Calculated properties

We ran HSE06 + SOC on chalcopyrite CuGaSe2 [I-42d] and found that its undoped Seebeck coefficient with scattering by density of states (900 K) is -723 μV/K.
When Al5P3Se3 [Pmm2, No. 25] (for T = 300 K) is calculated with DFT-r2SCAN, the frequency below which heat is carried in 100 nm grains (50%) is 98 cm-1 and the frequency below which heat is carried in 100 nm grains (90%) is 200 cm-1.